First-principles data

Formula  Space group  Method  Crystallographic density Dx [g/cm^3]  Nearest-neighbor distance averaged over all atoms [Å]  a-axis lattice constant [Å]  Unit cell dimension c [Å]  Mean Ca–neighbor distance (6 nearest neighbors) [Å]  Mean Cd–neighbor distance (6 nearest neighbors) [Å]
CaCdSn2O6  R3  DFT-r2SCAN  6.066  2.099  5.495  15.26  2.368  2.368